First-principles data

SnBi (I4̄m2) | PBE | mass density: 8.606 g/cc | mean nearest-neighbour (NN) spacing: 3.208 Å | lattice parameter along the a axis: 6.201 Å | c-axis lattice parameter: 3.288 Å | shortest interatomic distance involving Bi: 3.208 Å
Mo₂S₃Te (P3m1) | PBE+D3(BJ) | mass density: 6.132 g/cc | mean nearest-neighbour (NN) spacing: 2.458 Å | lattice parameter along the a axis: 3.230 Å | c-axis lattice parameter: 12.46 Å | average distance from the Mo site to its 6 nearest neighbors: 2.484 Å
aluminum antimonide (F4̄3m), under an applied pressure of 0.5 GPa | PBE | mass density: 4.141 g/cc | mean nearest-neighbour (NN) spacing: 2.686 Å | shortest interatomic distance involving Al: 2.686 Å [experiment: AlSb (cubic, F-43m) at ambient pressure: density = 4.26 g/cm³ (298 K)]
RuTiSn (P6₃/mmc) | PBE | mass density: 8.774 g/cc | mean nearest-neighbour (NN) spacing: 2.692 Å | lattice parameter along the a axis: 4.606 Å | c-axis lattice parameter: 5.515 Å | average distance from the Ru site to its 11 nearest neighbors: 2.860 Å